Task: estimate the DFT (r2SCAN) result for Ag$_2$HgSnS$_3$Se [Pm].
Answer: energy of formation -0.22 eV/atom

Q: What does RPA@r2SCAN give for Mn5Pt [P-62m]?
A: The energy of formation is -0.10 eV/atom.

Q: What does hybrid DFT (HSE06) give for Ru$_5$Ni [Cmmm] (remark: doubtful: it includes the strain energy of another functional's geometry)?
A: The energy of formation is 0.19 eV/atom.

Task: estimate the hybrid DFT (HSE06) result for Zr$_2$CoRuSi$_2$ [C2/m].
Answer: energy of formation -0.86 eV/atom

Q: What does PET-OMat-S (machine-learned potential) give for Mo$_4$CrMn$_3$ [P4/mmm]?
A: The energy of formation is 0.10 eV/atom.

Task: estimate the DFT-PBEsol result for In$_3$BP$_4$ [Amm2].
Answer: energy of formation 0.02 eV/atom

Task: estimate the DFT (LDA) result for HfZrTiWS$_8$ [P2/m] (remark: doubtful: it includes the strain energy of another functional's geometry).
Answer: energy of formation -1.34 eV/atom

Task: estimate the rev-vdW-DF2 result for LaZnGa [Imm2] (remark: doubtful: it includes the strain energy of another functional's geometry).
Answer: energy of formation -0.55 eV/atom